* Cs2KPu3O12 (space group R-3m, No. 166): r2SCAN meta-GGA VB effective density of states at room temperature 2.2e+20 cm⁻³, separation of the two highest valence bands in the VBM spin channel 0.16 eV, energy offset to the valence-band maximum of the other spin channel 0.09 eV
* Ba2S (space group P42/mnm): r2SCAN+rVV10 average QTAIM charge of Ba 0.77 e, average QTAIM charge of S -1.55 e